Calculated properties

[r²SCAN] Mn2PdSi [Fm-3m], (111) surface (remark: perhaps lowered by a distortion): surface energy per unit area = 1.4 J/m²
[r²SCAN+rVV10] AgSbTe [Pnma], (201) surface (remark: perhaps lowered by a distortion): surface energy per unit area = 0.3 J/m²
[r²SCAN] GaCl3 (gallium trichloride) [R-3c, No. 167], (01-15) face: surface energy per unit area = 0.0 J/m²
[r²SCAN+rVV10] Rh2Te6O15 [R-3], (4-3-11) surface (remark: may be polar): surface energy per unit area = 0.9 J/m²
[r²SCAN] SnGe7(111) [P-43m, No. 215]: surface energy per unit area = 1.1 J/m²
[r²SCAN] LiK2CsGe3Si(010) [Pnma, No. 62] (remark: perhaps lowered by a distortion): surface energy per unit area = 0.3 J/m²
[r²SCAN+rVV10] Bi3Co(031) [P2_1/c, No. 14]: surface energy per unit area = 0.3 J/m²
[r²SCAN+rVV10] TlRb3At4(0001) [R-3m, No. 166]: surface energy per unit area = 0.2 J/m²
[r²SCAN] Os8TaTi(010) [Pm, No. 6]: surface energy per unit area = 2.6 J/m²
[r²SCAN] WZrN2(012) [Pnma, No. 62]: surface energy per unit area = 2.2 J/m²
[r²SCAN] TaRuAs [Pnma], (110) surface: surface energy per unit area = 1.7 J/m²
[r²SCAN] KNaAg2N2O6F2(101) [Imm2, No. 44] (remark: perhaps lowered by a distortion): surface energy per unit area = 0.2 J/m²
[r²SCAN] HfOS (hafnium oxysulfide) [P2_13, No. 198], (221) face: surface energy per unit area = 1.0 J/m²
[r²SCAN] OsNaO3(0001) [R-3, No. 148]: surface energy per unit area = 0.3 J/m²
[r²SCAN] V4Nb4Sr5K3O24(001) [C2, No. 5] (remark: may be polar): surface energy per unit area = 1.0 J/m²
[r²SCAN] Co2Be [I4/mcm], (110) surface: surface energy per unit area = 2.8 J/m²
[r²SCAN] K2Se2O7(11-1) [C2, No. 5]: surface energy per unit area = 0.1 J/m²
[r²SCAN] RbAgNO3F(031) [Pnn2, No. 34] (remark: may be polar): surface energy per unit area = 0.3 J/m²
[r²SCAN] Li2RuNbO6 [P2/c], (121) surface: surface energy per unit area = 0.9 J/m²
[r²SCAN] MnFe6Ni [P-6m2], (11-20) surface: surface energy per unit area = 2.1 J/m²
[r²SCAN] Rh2O3 (rhodium(III) oxide) [Immm, No. 71], (011) face: surface energy per unit area = 1.0 J/m²
[r²SCAN+rVV10] Pt3SrSe4(110) [Pm-3n, No. 223]: surface energy per unit area = 0.8 J/m²
[r²SCAN] Zn2PtSc3(10-10) [P-3m1, No. 164]: surface energy per unit area = 1.5 J/m²
[r²SCAN+rVV10] Ga5Cu3P2Se6(211) [I-43m, No. 217] (remark: may be polar): surface energy per unit area = 0.9 J/m²